Crystal	Space group	Functional	Result
SnAg2STe2	P3m1	SG4	electronic density of states near the Fermi level (within about 0.2 eV) 0.591 states/eV per atom
HfCrC (hafnium chromium carbide)	P3m1	DFT (r2SCAN)	electronic density of states near the Fermi level (within about 0.2 eV) 0.424 states/eV per atom; avg. Fermi velocity v_F 2.974 10⁵ m/s; spin polarisation near the Fermi level -36.66 %; largest single-site spin moment (m_max) 1.988 Bohr magnetons
ordered Zn0.5Hg0.5Se0.5Te0.5	P3m1	PET-OMAD-S (machine-learned potential)	shear modulus (VRH average) 16.37 GPa; Young's modulus E in the Hill approximation 44.10 GPa; Poisson's ratio ν_H in the Hill approximation 0.347; polycrystalline longitudinal sound velocity 3.173 km/s; isotropic aggregate V_S 1.537 km/s; θ_D from elastic constants 168.7 K
BeHgZnSe3 (beryllium mercury zinc selenide)	Imm2	DFT (PBEsol)	softest optical mode frequency at q = 0 (negative if unstable) 29.99 1/cm